Relaxed structures from a DFT study of the reaction O-AlMe2* + H2O → O-AlMe(OH)* + CH4 (co-reactant's ligand exchange; following O-H* + AlMe3 → O-AlMe2* + CH4; the grafted Al is bonded to one O and one OH of the surface) on hydroxylated hexagonal La2O3(0001), with 10.0 OH per nm²

They can include metastable forms and reference structures, such as a clean host or a free molecule. Learned potentials proposed many of the starting structures, and made any amorphous part.

A slab (AlC2H19La36O61), relaxed in r2SCAN+rVV10 with the first 45 atoms held:
119
Lattice="11.7859 0 0 -5.893 10.2069 0 0 0 27.5" pbc="T T F"
O 1.963 1.134 6
O 5.891 1.134 6
O 9.82 1.134 6
O -0.001 4.536 6
O 3.927 4.536 6
O 7.856 4.536 6
O -1.966 7.938 6
O 1.963 7.938 6
O 5.891 7.938 6
La -0.001 2.267 6.603
La 3.928 2.267 6.603
La 7.856 2.267 6.603
La -1.965 5.67 6.603
La 1.963 5.67 6.603
La 5.892 5.67 6.603
La -3.93 9.072 6.603
La -0.001 9.072 6.603
La 3.928 9.072 6.603
O 3.926 0 8.106
O 7.855 0 8.106
O 11.784 0 8.106
O 1.962 3.402 8.106
O 5.891 3.402 8.106
O 9.82 3.402 8.106
O -0.002 6.805 8.106
O 3.926 6.805 8.106
O 7.855 6.805 8.106
La 1.96 1.131 9.585
La 5.888 1.131 9.585
La 9.817 1.131 9.585
La -0.005 4.533 9.585
La 3.924 4.533 9.585
La 7.853 4.533 9.585
La -1.969 7.936 9.585
La 1.96 7.936 9.585
La 5.888 7.936 9.585
O -0.004 2.265 10.241
O 3.924 2.265 10.241
O 7.853 2.265 10.241
O -1.968 5.668 10.241
O 1.96 5.668 10.241
O 5.889 5.668 10.241
O -3.933 9.07 10.241
O -0.004 9.07 10.241
O 3.924 9.07 10.241
O 5.884 1.032 12.007
O 9.881 1.186 12.042
O 5.888 7.965 11.961
O 1.897 1.159 12.054
O 3.991 4.559 12.09
O 7.781 4.581 12.102
O -1.939 7.88 12.122
O 1.924 7.891 12.146
O 0.007 4.566 12.256
La 3.923 2.21 12.683
La 7.846 2.219 12.683
La -2.053 5.626 12.746
La 5.878 5.812 12.744
La -0.016 9.058 12.662
La 3.974 9.117 12.734
La -0.001 2.25 12.787
La 2.072 5.624 12.768
La -3.975 9.081 12.765
O 5.877 2.704 14.258
O 9.196 3.229 14.322
O 4.041 7.305 14.284
O 5.922 9.922 14.275
O 3.648 0.115 14.438
O 8.121 0.229 14.433
O 2.574 3.159 14.356
O -4.069 7.224 14.359
H 5.874 3.63 14.631
O 0.018 8.638 15.006
O 5.85 5.144 15.127
O -1.701 5.846 15.131
O 1.775 5.76 15.143
O -0.041 2.402 15.296
La 1.966 1.314 15.729
La 5.906 0.731 15.751
La 9.757 1.375 15.785
La 8.059 4.686 15.786
La 2.119 7.935 15.835
La 5.825 7.889 15.794
La -2.044 7.997 15.936
La 3.762 4.512 15.965
La 0.013 4.644 16.186
O 4.139 2.109 16.756
O 7.335 2.445 16.881
O -4.132 9.385 16.908
O 4.083 9.405 16.871
O 3.951 6.595 17.146
O -1.949 3.645 17.273
O 7.72 6.544 17.343
O 0.063 6.855 17.276
O 1.816 3.48 17.392
O -1.079 9.581 17.595
O 1.584 9.743 17.647
H 7.684 2.13 17.723
H 4.173 2.26 17.706
H 6.164 3.528 17.7
H -4.144 9.088 17.823
O 5.522 4.19 18.057
H 5.99 5.037 18.082
H 3.906 6.837 18.076
H 0.008 7.298 18.127
H 0.713 9.594 18.066
H -1.722 10.113 18.07
H 9.672 3.461 18.201
H 1.998 3.41 18.332
H 7.906 6.626 18.283
Al 3.242 9.636 18.416
H 10.534 1.684 18.801
C 9.694 1.156 19.267
H 8.903 1.895 19.454
H 2.58 7.317 19.512
C 3.214 8.176 19.761
H 4.203 7.781 20.028
H 10.053 0.876 20.265
H 2.806 8.58 20.696

A slab (AlC2H19La36O61), relaxed in r2SCAN+rVV10 with the first 45 atoms held:
119
Lattice="11.7859 0 0 -5.893 10.2069 0 0 0 27.5" pbc="T T F"
O 1.963 1.134 6
O 5.891 1.134 6
O 9.82 1.134 6
O -0.001 4.536 6
O 3.927 4.536 6
O 7.856 4.536 6
O -1.966 7.938 6
O 1.963 7.938 6
O 5.891 7.938 6
La -0.001 2.267 6.603
La 3.928 2.267 6.603
La 7.856 2.267 6.603
La -1.965 5.67 6.603
La 1.963 5.67 6.603
La 5.892 5.67 6.603
La -3.93 9.072 6.603
La -0.001 9.072 6.603
La 3.928 9.072 6.603
O 3.926 0 8.106
O 7.855 0 8.106
O 11.784 0 8.106
O 1.962 3.402 8.106
O 5.891 3.402 8.106
O 9.82 3.402 8.106
O -0.002 6.805 8.106
O 3.926 6.805 8.106
O 7.855 6.805 8.106
La 1.96 1.131 9.585
La 5.888 1.131 9.585
La 9.817 1.131 9.585
La -0.005 4.533 9.585
La 3.924 4.533 9.585
La 7.853 4.533 9.585
La -1.969 7.936 9.585
La 1.96 7.936 9.585
La 5.888 7.936 9.585
O -0.004 2.265 10.241
O 3.924 2.265 10.241
O 7.853 2.265 10.241
O -1.968 5.668 10.241
O 1.96 5.668 10.241
O 5.889 5.668 10.241
O -3.933 9.07 10.241
O -0.004 9.07 10.241
O 3.924 9.07 10.241
O 5.902 1.037 12.017
O 9.883 1.153 12.037
O 5.902 7.95 11.963
O 1.878 1.171 12.066
O 4.007 4.567 12.069
O 7.802 4.571 12.098
O -1.96 7.907 12.129
O 1.902 7.88 12.128
O -0.011 4.573 12.25
La 3.93 2.219 12.674
La 7.876 2.221 12.674
La 2.07 5.625 12.744
La 5.891 5.792 12.744
La -0.015 9.062 12.668
La 3.954 9.066 12.748
La -0.026 2.272 12.781
La -2.061 5.641 12.768
La -3.986 9.098 12.754
O 5.924 2.773 14.206
O 9.299 3.193 14.295
O 2.607 3.272 14.323
O 4.051 7.122 14.26
O -4.076 7.293 14.32
O 5.675 9.832 14.346
O 8.142 0.103 14.427
O 3.67 0.263 14.407
H 5.914 3.654 14.666
O -0.042 8.664 15.023
O 1.672 5.853 15.102
O 5.944 5.171 15.234
O -1.749 5.813 15.157
O 0.097 2.361 15.278
La 5.904 0.783 15.718
La 9.875 1.247 15.707
La 2.123 1.43 15.805
La 3.731 4.7 15.816
La 5.896 7.794 15.775
La 8.113 4.543 15.889
La 2.032 7.984 15.875
La -2.088 7.98 15.981
La -0.002 4.615 16.144
O 7.607 2.238 16.691
O 4.344 2.42 16.72
O -4.134 9.43 16.752
O 3.883 6.649 17.168
O 7.911 6.574 17.224
O 3.908 9.57 17.231
O -1.809 3.511 17.335
O 0.032 6.86 17.272
O 1.902 3.588 17.355
O -1.281 9.765 17.53
H 7.755 2.055 17.625
H 4.313 2.361 17.68
H -4.409 9.226 17.658
O 1.283 9.691 17.664
H 0.364 9.566 17.994
H 7.689 6.788 18.133
H 3.881 7.001 18.062
H 5.079 9.034 18.113
H -1.953 10.093 18.132
H 9.776 3.264 18.242
H 0.051 7.124 18.197
H 2.065 3.623 18.301
O 5.863 8.555 18.57
Al 2.807 9.772 18.622
H 8.331 2.133 19.436
H 5.49 8.176 19.37
H 10.017 1.623 19.529
H 2.497 7.263 19.493
C 8.982 1.271 19.628
C 2.759 8.244 19.908
H 3.65 8.1 20.533
H 1.958 8.473 20.624
H 8.847 1.056 20.695

A slab (AlC2H19La36O61), relaxed in r2SCAN+rVV10 with the first 45 atoms held:
119
Lattice="11.7859 0 0 -5.893 10.2069 0 0 0 27.5" pbc="T T F"
O 1.963 1.134 6
O 5.892 1.134 6
O 9.82 1.134 6
O -0.001 4.536 6
O 3.927 4.536 6
O 7.856 4.536 6
O -1.966 7.938 6
O 1.963 7.938 6
O 5.892 7.938 6
La -0.001 2.267 6.603
La 3.928 2.267 6.603
La 7.856 2.267 6.603
La -1.965 5.67 6.603
La 1.963 5.67 6.603
La 5.892 5.67 6.603
La -3.93 9.072 6.603
La -0.001 9.072 6.603
La 3.928 9.072 6.603
O 3.926 0 8.106
O 7.855 0 8.106
O 11.784 0 8.106
O 1.962 3.402 8.106
O 5.891 3.402 8.106
O 9.82 3.402 8.106
O -0.002 6.805 8.106
O 3.926 6.805 8.106
O 7.855 6.805 8.106
La 1.96 1.131 9.585
La 5.888 1.131 9.585
La 9.817 1.131 9.585
La -0.005 4.533 9.585
La 3.924 4.533 9.585
La 7.853 4.533 9.585
La -1.969 7.936 9.585
La 1.96 7.936 9.585
La 5.888 7.936 9.585
O -0.004 2.265 10.241
O 3.924 2.265 10.241
O 7.853 2.265 10.241
O -1.968 5.668 10.241
O 1.96 5.668 10.241
O 5.889 5.668 10.241
O -3.933 9.07 10.241
O -0.004 9.07 10.241
O 3.924 9.07 10.241
O 5.879 7.961 11.946
O 5.906 1.028 12.003
O 1.888 1.189 12.026
O 9.883 1.174 12.034
O 4.02 4.543 12.095
O 7.815 4.579 12.106
O 1.872 7.875 12.136
O -0.008 4.545 12.22
O -1.947 7.908 12.168
La 3.936 2.189 12.693
La 7.875 2.229 12.682
La 2.061 5.607 12.712
La 5.904 5.804 12.73
La -4.01 9.128 12.727
La -0.017 9.08 12.717
La 3.931 9.076 12.685
La 0.004 2.251 12.8
La -2.03 5.625 12.783
O 4.006 7.11 14.235
O 5.655 9.991 14.177
O 5.949 2.662 14.26
O 2.581 3.193 14.333
O 9.363 3.23 14.288
O -4.116 7.346 14.303
O 8.092 0.099 14.351
O 3.599 0.193 14.408
H 5.938 3.572 14.663
O 1.608 5.809 15.03
O 5.963 5.127 15.132
O -1.726 5.903 15.197
O -0.06 8.674 15.171
O 0.103 2.411 15.539
La 9.961 1.151 15.561
La 3.753 4.704 15.746
La 5.785 7.809 15.782
La 2.088 7.944 15.782
La -2.29 8.122 15.833
La 5.999 0.778 15.871
La 2.217 1.469 15.946
La 8.124 4.598 15.887
La 0.014 4.669 16.232
O 7.877 2.228 16.715
O 4.519 2.581 16.721
O 3.977 9.3 16.8
O -4.5 9.523 16.757
O 7.61 6.688 17.12
O 3.986 6.529 17.206
O -1.706 10.126 17.332
O 1.989 3.641 17.379
H 4.367 2.346 17.643
O 0.865 6.741 17.647
H 7.999 2.089 17.661
O -1.992 4.491 17.735
H -4.259 9.341 17.672
O 1.499 9.728 17.796
H 7.781 6.742 18.064
H 3.943 6.933 18.077
H -0.578 7.106 18.123
H -1.873 6.269 18.192
O -1.584 7.211 18.182
H -1.641 9.729 18.206
H 10.365 1.907 18.288
H 2.284 3.776 18.283
H 0.917 9.115 18.262
H 1.463 6.477 18.353
Al 3.256 9.685 18.366
H -2.032 3.915 18.503
C 9.828 1.256 18.992
H 9.069 1.882 19.48
H 10.562 1.031 19.776
H 2.818 7.445 19.762
C 3.419 8.358 19.834
H 4.456 8.041 20.001
H 3.109 8.834 20.772

A slab (AlC2H17La36O60), relaxed in r2SCAN+rVV10 with the first 45 atoms held:
116
Lattice="11.7859 0 0 -5.893 10.2069 0 0 0 27.5" pbc="T T F"
O 1.963 1.134 6
O 5.892 1.134 6
O 9.82 1.134 6
O -0.001 4.536 6
O 3.927 4.536 6
O 7.856 4.536 6
O -1.966 7.938 6
O 1.963 7.938 6
O 5.892 7.938 6
La -0.001 2.267 6.603
La 3.928 2.267 6.603
La 7.856 2.267 6.603
La -1.965 5.67 6.603
La 1.963 5.67 6.603
La 5.892 5.67 6.603
La -3.93 9.072 6.603
La -0.001 9.072 6.603
La 3.928 9.072 6.603
O 3.926 0 8.106
O 7.855 0 8.106
O 11.784 0 8.106
O 1.962 3.402 8.106
O 5.891 3.402 8.106
O 9.82 3.402 8.106
O -0.002 6.805 8.106
O 3.926 6.805 8.106
O 7.855 6.805 8.106
La 1.96 1.131 9.585
La 5.888 1.131 9.585
La 9.817 1.131 9.585
La -0.005 4.533 9.585
La 3.924 4.533 9.585
La 7.853 4.533 9.585
La -1.969 7.936 9.585
La 1.96 7.936 9.585
La 5.888 7.936 9.585
O -0.004 2.265 10.241
O 3.924 2.265 10.241
O 7.853 2.265 10.241
O -1.968 5.668 10.241
O 1.96 5.668 10.241
O 5.889 5.668 10.241
O -3.933 9.07 10.241
O -0.004 9.07 10.241
O 3.924 9.07 10.241
O 5.904 1.048 12.007
O 1.881 1.178 12.048
O 9.889 1.167 12.033
O 5.894 7.95 11.959
O 4.013 4.558 12.089
O 7.807 4.578 12.111
O -1.96 7.909 12.146
O 1.879 7.869 12.13
O -0.006 4.547 12.234
La 3.927 2.204 12.693
La 7.883 2.224 12.683
La 2.06 5.611 12.726
La 5.893 5.798 12.742
La -0.019 9.083 12.674
La 3.937 9.072 12.703
La -0.005 2.254 12.817
La -2.037 5.63 12.758
La -4.003 9.117 12.754
O 5.941 2.735 14.242
O 4.001 7.116 14.246
O 5.628 9.914 14.248
O 2.585 3.223 14.331
O 9.355 3.199 14.298
O 8.115 0.095 14.357
O 3.638 0.245 14.435
O -4.082 7.38 14.367
H 5.927 3.632 14.672
O -0.062 8.703 15.043
O 1.617 5.828 15.077
O -1.747 5.857 15.14
O 5.962 5.179 15.185
O 0.114 2.364 15.45
La 9.933 1.154 15.624
La 5.941 0.792 15.799
La 3.735 4.721 15.764
La 5.803 7.828 15.804
La 2.041 7.969 15.769
La 2.208 1.458 15.94
La 8.123 4.568 15.884
La -2.161 8.038 15.891
La -0.029 4.639 16.189
O 7.785 2.191 16.698
O 4.478 2.569 16.742
O -4.497 9.527 16.788
O 3.889 9.319 16.881
O 3.927 6.551 17.207
O 7.816 6.698 17.196
O 0.042 7.025 17.327
O 1.941 3.666 17.379
O -1.699 10.023 17.354
H 7.924 2.08 17.645
O -1.946 4.114 17.587
H 4.356 2.414 17.684
H -4.17 9.322 17.67
O 1.325 9.677 17.721
H 0.7 8.988 17.997
H 7.884 6.585 18.148
H 3.833 6.958 18.073
H 2.208 3.809 18.291
H -0.003 6.852 18.273
H -1.431 10.007 18.277
H -2.047 3.676 18.436
Al 3.041 9.617 18.407
H 10.21 1.743 18.599
C 9.521 1.143 19.207
H 8.717 1.811 19.54
H 2.42 7.282 19.517
C 3.011 8.17 19.773
H 10.084 0.896 20.115
H 4.002 7.817 20.082
H 2.553 8.579 20.682

A slab (AlCH15La36O61), relaxed in r2SCAN+rVV10 with the first 45 atoms held:
114
Lattice="11.7859 0 0 -5.893 10.2069 0 0 0 27.5" pbc="T T F"
O 1.963 1.134 6
O 5.891 1.134 6
O 9.82 1.134 6
O -0.001 4.536 6
O 3.927 4.536 6
O 7.856 4.536 6
O -1.966 7.938 6
O 1.963 7.938 6
O 5.891 7.938 6
La -0.001 2.267 6.603
La 3.928 2.267 6.603
La 7.856 2.267 6.603
La -1.965 5.67 6.603
La 1.963 5.67 6.603
La 5.892 5.67 6.603
La -3.93 9.072 6.603
La -0.001 9.072 6.603
La 3.928 9.072 6.603
O 3.926 0 8.106
O 7.855 0 8.106
O 11.784 0 8.106
O 1.962 3.402 8.106
O 5.891 3.402 8.106
O 9.82 3.402 8.106
O -0.002 6.805 8.106
O 3.926 6.805 8.106
O 7.855 6.805 8.106
La 1.96 1.131 9.585
La 5.888 1.131 9.585
La 9.817 1.131 9.585
La -0.005 4.533 9.585
La 3.924 4.533 9.585
La 7.853 4.533 9.585
La -1.969 7.936 9.585
La 1.96 7.936 9.585
La 5.888 7.936 9.585
O -0.004 2.265 10.241
O 3.924 2.265 10.241
O 7.853 2.265 10.241
O -1.968 5.668 10.241
O 1.96 5.668 10.241
O 5.889 5.668 10.241
O -3.933 9.07 10.241
O -0.004 9.07 10.241
O 3.924 9.07 10.241
O 5.893 1.04 12.01
O 9.886 1.171 12.037
O 5.888 7.95 11.963
O 1.89 1.166 12.052
O 3.998 4.562 12.09
O 7.787 4.582 12.097
O -1.944 7.892 12.133
O 1.917 7.888 12.147
O -0.001 4.559 12.231
La 3.924 2.209 12.675
La 7.865 2.227 12.68
La 2.057 5.621 12.734
La 5.885 5.799 12.748
La -0.016 9.068 12.661
La 3.971 9.102 12.739
La -0.009 2.253 12.796
La -2.049 5.623 12.756
La -3.988 9.093 12.763
O 5.889 2.751 14.225
O 2.568 3.19 14.329
O 9.274 3.245 14.282
O 4.046 7.202 14.282
O 5.842 9.915 14.257
O 3.645 0.178 14.443
O 8.129 0.201 14.404
O -4.079 7.271 14.356
H 5.899 3.641 14.671
O 0.003 8.694 15.017
O 1.707 5.787 15.1
O -1.703 5.872 15.132
O 5.893 5.164 15.215
O 0.018 2.397 15.344
La 5.936 0.784 15.749
La 9.808 1.331 15.742
La 2.034 1.374 15.778
La 3.718 4.621 15.835
La 8.095 4.655 15.841
La 2.079 7.944 15.812
La 5.834 7.859 15.788
La -2.058 8.027 15.932
La -0.016 4.654 16.207
O 4.27 2.319 16.741
O 7.577 2.334 16.701
O 4.034 9.31 16.806
O -4.193 9.452 16.906
O 3.886 6.524 17.246
O 7.876 6.685 17.272
O 0.082 6.895 17.261
O 1.867 3.533 17.379
O -1.933 3.829 17.398
H 7.807 2.156 17.622
O -1.11 9.69 17.575
H 4.204 2.317 17.7
H -4.145 8.98 17.744
O 1.575 9.654 17.702
H 9.626 3.201 18.091
H 3.88 6.851 18.149
H 0.026 7.273 18.142
H 0.691 9.56 18.105
H -1.757 10.128 18.134
H 7.947 6.502 18.214
H 2.069 3.594 18.316
Al 3.256 9.683 18.333
O 9.512 1.215 18.551
H 10.189 1.421 19.198
H 3.01 7.654 19.945
C 3.592 8.583 19.931
H 4.645 8.298 20.041
H 3.321 9.115 20.849

A slab (AlCH15La36O61), relaxed in r2SCAN+rVV10 with the first 45 atoms held:
114
Lattice="11.7859 0 0 -5.893 10.2069 0 0 0 27.5" pbc="T T F"
O 1.963 1.134 6
O 5.891 1.134 6
O 9.82 1.134 6
O -0.001 4.536 6
O 3.927 4.536 6
O 7.856 4.536 6
O -1.966 7.938 6
O 1.963 7.938 6
O 5.891 7.938 6
La -0.001 2.267 6.603
La 3.928 2.267 6.603
La 7.856 2.267 6.603
La -1.965 5.67 6.603
La 1.963 5.67 6.603
La 5.892 5.67 6.603
La -3.93 9.072 6.603
La -0.001 9.072 6.603
La 3.928 9.072 6.603
O 3.926 0 8.106
O 7.855 0 8.106
O 11.784 0 8.106
O 1.962 3.402 8.106
O 5.891 3.402 8.106
O 9.82 3.402 8.106
O -0.002 6.805 8.106
O 3.926 6.805 8.106
O 7.855 6.805 8.106
La 1.96 1.131 9.585
La 5.888 1.131 9.585
La 9.817 1.131 9.585
La -0.005 4.533 9.585
La 3.924 4.533 9.585
La 7.853 4.533 9.585
La -1.969 7.936 9.585
La 1.96 7.936 9.585
La 5.888 7.936 9.585
O -0.004 2.265 10.241
O 3.924 2.265 10.241
O 7.853 2.265 10.241
O -1.968 5.668 10.241
O 1.96 5.668 10.241
O 5.889 5.668 10.241
O -3.933 9.07 10.241
O -0.004 9.07 10.241
O 3.924 9.07 10.241
O 5.902 1.046 12.005
O 1.885 1.177 12.048
O 9.888 1.17 12.038
O 5.895 7.95 11.96
O 4.018 4.557 12.086
O 7.805 4.581 12.11
O 1.88 7.868 12.134
O -0.008 4.549 12.235
O -1.963 7.906 12.153
La 3.929 2.207 12.694
La 7.875 2.224 12.679
La 2.064 5.607 12.727
La 5.891 5.799 12.747
La -0.018 9.081 12.676
La 3.937 9.072 12.704
La 0.001 2.254 12.806
La -2.039 5.627 12.763
La -4.003 9.116 12.756
O 5.944 2.724 14.248
O 4.008 7.118 14.245
O 8.103 0.098 14.348
O 2.602 3.231 14.334
O 9.332 3.209 14.303
O 5.627 9.913 14.252
O 3.638 0.247 14.442
O -4.091 7.392 14.383
H 5.923 3.62 14.677
O -0.072 8.692 15.046
O 1.616 5.828 15.069
O 5.964 5.173 15.192
O -1.764 5.849 15.159
O 0.123 2.377 15.415
La 9.93 1.178 15.599
La 5.933 0.779 15.801
La 3.738 4.729 15.785
La 5.793 7.835 15.82
La 2.041 7.965 15.763
La 2.204 1.461 15.932
La 8.115 4.555 15.899
La -2.174 8.035 15.897
La -0.028 4.64 16.187
O 7.772 2.163 16.715
O 4.474 2.563 16.746
O -4.49 9.524 16.794
O 3.879 9.381 16.883
O 3.895 6.581 17.196
O 7.817 6.681 17.213
O 0.054 7.009 17.332
O 1.933 3.655 17.384
O -1.707 10.02 17.364
O -1.921 3.974 17.558
H 7.915 2.084 17.664
H 4.341 2.392 17.684
H -4.156 9.339 17.678
O 1.314 9.63 17.737
H 0.703 8.921 17.997
H 3.738 6.971 18.076
H 7.855 6.608 18.171
H 2.199 3.81 18.294
H 0.122 6.84 18.278
H -1.414 9.989 18.279
H -2.031 3.572 18.422
Al 3.023 9.606 18.398
H 10.203 1.616 18.893
O 3.109 8.132 19.35
C 9.409 1.046 19.392
H 8.586 1.741 19.597
H 3.276 8.141 20.29
H 9.817 0.779 20.374

A slab (AlCH15La36O61), relaxed in r2SCAN+rVV10 with the first 45 atoms held:
114
Lattice="11.7859 0 0 -5.893 10.2069 0 0 0 27.5" pbc="T T F"
O 1.963 1.134 6
O 5.891 1.134 6
O 9.82 1.134 6
O -0.001 4.536 6
O 3.927 4.536 6
O 7.856 4.536 6
O -1.966 7.938 6
O 1.963 7.938 6
O 5.891 7.938 6
La -0.001 2.267 6.603
La 3.928 2.267 6.603
La 7.856 2.267 6.603
La -1.965 5.67 6.603
La 1.963 5.67 6.603
La 5.892 5.67 6.603
La -3.93 9.072 6.603
La -0.001 9.072 6.603
La 3.928 9.072 6.603
O 3.926 0 8.106
O 7.855 0 8.106
O 11.784 0 8.106
O 1.962 3.402 8.106
O 5.891 3.402 8.106
O 9.82 3.402 8.106
O -0.002 6.805 8.106
O 3.926 6.805 8.106
O 7.855 6.805 8.106
La 1.96 1.131 9.585
La 5.888 1.131 9.585
La 9.817 1.131 9.585
La -0.005 4.533 9.585
La 3.924 4.533 9.585
La 7.853 4.533 9.585
La -1.969 7.936 9.585
La 1.96 7.936 9.585
La 5.888 7.936 9.585
O -0.004 2.265 10.241
O 3.924 2.265 10.241
O 7.853 2.265 10.241
O -1.968 5.668 10.241
O 1.96 5.668 10.241
O 5.889 5.668 10.241
O -3.933 9.07 10.241
O -0.004 9.07 10.241
O 3.924 9.07 10.241
O 5.893 1.035 12.006
O 9.88 1.17 12.039
O 5.895 7.954 11.963
O 1.89 1.167 12.056
O 4.009 4.562 12.085
O 7.79 4.583 12.098
O -1.953 7.895 12.14
O 1.91 7.882 12.137
O -0.006 4.566 12.242
La 3.93 2.21 12.679
La 7.859 2.225 12.676
La 2.067 5.619 12.736
La -0.013 9.064 12.67
La 3.961 9.089 12.735
La -0.008 2.257 12.778
La -2.054 5.627 12.762
La 5.886 5.805 12.756
La -3.99 9.096 12.77
O 5.902 2.725 14.231
O 2.593 3.221 14.33
O 9.261 3.236 14.299
O 4.051 7.182 14.272
O 5.764 9.904 14.286
O 3.643 0.206 14.445
O 8.119 0.159 14.389
O -4.09 7.326 14.384
H 5.908 3.621 14.665
O -0.023 8.671 15.026
O 1.697 5.811 15.089
O 5.928 5.145 15.202
O -1.746 5.847 15.15
O 0.054 2.392 15.284
La 9.84 1.29 15.682
La 5.921 0.763 15.757
La 2.067 1.406 15.791
La 3.737 4.658 15.838
La 2.065 7.95 15.836
La 5.819 7.874 15.813
La 8.094 4.601 15.882
La -2.09 8.007 15.96
La -0.009 4.636 16.151
O 7.596 2.268 16.716
O 4.3 2.354 16.749
O 4.012 9.419 16.9
O -4.212 9.459 16.898
O 3.92 6.569 17.189
O 7.871 6.634 17.279
O 0.051 6.861 17.26
O -1.854 3.605 17.358
O 1.871 3.557 17.359
H 7.763 2.101 17.649
O -1.178 9.708 17.57
H 4.236 2.342 17.709
O 1.51 9.65 17.711
H -4.19 9.133 17.803
H 3.81 6.937 18.086
H 0.63 9.52 18.109
H -1.811 10.145 18.144
H 7.85 6.577 18.239
H 0.087 7.163 18.171
H 9.79 3.327 18.266
H 2.039 3.62 18.302
Al 3.174 9.616 18.432
H 10.443 1.514 19.157
O 3.369 8.143 19.365
C 9.502 1.048 19.472
H 8.735 1.832 19.479
H 3.296 8.114 20.316
H 9.647 0.78 20.525

A slab (AlCH15La36O61), relaxed in r2SCAN+rVV10 with the first 45 atoms held:
114
Lattice="11.7859 0 0 -5.893 10.2069 0 0 0 27.5" pbc="T T F"
O 1.963 1.134 6
O 5.892 1.134 6
O 9.82 1.134 6
O -0.001 4.536 6
O 3.927 4.536 6
O 7.856 4.536 6
O -1.966 7.938 6
O 1.963 7.938 6
O 5.892 7.938 6
La -0.001 2.267 6.603
La 3.928 2.267 6.603
La 7.856 2.267 6.603
La -1.965 5.67 6.603
La 1.963 5.67 6.603
La 5.892 5.67 6.603
La -3.93 9.072 6.603
La -0.001 9.072 6.603
La 3.928 9.072 6.603
O 3.926 0 8.106
O 7.855 0 8.106
O 11.784 0 8.106
O 1.962 3.402 8.106
O 5.891 3.402 8.106
O 9.82 3.402 8.106
O -0.002 6.805 8.106
O 3.926 6.805 8.106
O 7.855 6.805 8.106
La 1.96 1.131 9.585
La 5.888 1.131 9.585
La 9.817 1.131 9.585
La -0.005 4.533 9.585
La 3.924 4.533 9.585
La 7.853 4.533 9.585
La -1.969 7.936 9.585
La 1.96 7.936 9.585
La 5.888 7.936 9.585
O -0.004 2.265 10.241
O 3.924 2.265 10.241
O 7.853 2.265 10.241
O -1.968 5.668 10.241
O 1.96 5.668 10.241
O 5.889 5.668 10.241
O -3.933 9.07 10.241
O -0.004 9.07 10.241
O 3.924 9.07 10.241
O 5.89 1.04 12.007
O 9.886 1.172 12.04
O 5.886 7.95 11.962
O 1.892 1.163 12.051
O 3.996 4.561 12.093
O 7.784 4.582 12.093
O -1.941 7.89 12.133
O 1.921 7.892 12.148
O 0 4.561 12.233
La 3.923 2.208 12.674
La 7.862 2.226 12.681
La 2.057 5.622 12.735
La -0.015 9.068 12.662
La 3.975 9.105 12.739
La -0.005 2.253 12.793
La -2.053 5.623 12.755
La 5.886 5.8 12.752
La -3.986 9.088 12.764
O 5.883 2.745 14.226
O 2.563 3.184 14.331
O 9.254 3.252 14.29
O 4.049 7.218 14.286
O -4.083 7.25 14.349
O 5.874 9.908 14.26
O 3.646 0.167 14.439
O 8.125 0.214 14.408
H 5.894 3.636 14.67
O 0.009 8.689 15.013
O 1.716 5.782 15.103
O -1.702 5.872 15.131
O 5.882 5.16 15.218
O 0.004 2.397 15.329
La 5.933 0.779 15.748
La 2.016 1.356 15.761
La 9.789 1.354 15.758
La 3.714 4.604 15.848
La 8.087 4.663 15.841
La 2.086 7.943 15.813
La 5.835 7.862 15.789
La -2.049 8.023 15.932
La -0.016 4.651 16.197
O 4.249 2.296 16.74
O 7.552 2.343 16.715
O 4.04 9.324 16.808
O -4.175 9.445 16.913
O 3.889 6.53 17.239
O 7.879 6.684 17.278
O 0.079 6.888 17.258
O 1.857 3.524 17.378
O -1.928 3.795 17.376
H 7.782 2.163 17.636
O -1.099 9.678 17.58
H 4.179 2.29 17.699
H -4.127 8.961 17.743
O 1.576 9.647 17.702
H 9.62 3.191 18.087
H 3.88 6.844 18.147
H 0.027 7.28 18.134
H 0.691 9.559 18.104
H -1.76 10.118 18.12
H 7.949 6.505 18.22
H 2.025 3.55 18.323
Al 3.256 9.682 18.337
O 9.494 1.215 18.572
H 10.172 1.424 19.218
H 3.007 7.646 19.937
C 3.597 8.57 19.926
H 4.648 8.275 20.027
H 3.336 9.097 20.85
